Co2ZrGe [Fm-3m] / r2SCAN / largest local moment 1.21 μ_B / saturation magnetization 0.42 T / absolute spin polarisation at the Fermi level 100 % / energetic preference for ferromagnetism over the lowest-lying alternative ordering 140 meV per magnetic atom